DFT results

- cubic RuPdAs6 (Pn-3): r2SCAN+rVV10 K_0 125 GPa
- monoclinic KSc21Te32 (P2/m): r2SCAN+rVV10 K_0 21 GPa
- Co2MnSb (Cmcm): r²SCAN K_0 88 GPa
- monoclinic Ca3Pt2 (C2/m): r²SCAN K_0 50 GPa
- MoOsIrPt (P2/m): LDA K_0 368 GPa
- monoclinic BiAsS3 (P21/c): r2SCAN+rVV10 K_0 24 GPa
- orthorhombic iridium(VI) oxide (IrO3) (Pnna): r²SCAN K_0 93 GPa
- rhombohedral NiV2F12 (R-3): r2SCAN+U+rVV10 K_0 26 GPa
- trigonal TaBe2C2 (P-3m1): r²SCAN K_0 263 GPa
- orthorhombic In2GaAlAs4 (P2221): r²SCAN K_0 65 GPa
- orthorhombic CsY3Ge5 (Cmcm): GGA-PBEsol K_0 44 GPa
- CdInO(BO3) (Pnma): r²SCAN K_0 135 GPa